| Crystal | Case | Method | Remark | EB(Zr 3d) − EB(Zr 3d, perfect crystal) [eV] |
|---|---|---|---|---|
| monoclinic ZrO₂ | W-for-Zr substitution (W_Zr), charge +2, atom: Zr with 7 O at 2.04 to 2.22 Å, 4.0 Å from the defect | PBEsol ΔSCF on r²SCAN geometries | such values missed their lab check, which had only other elements | 0.47 |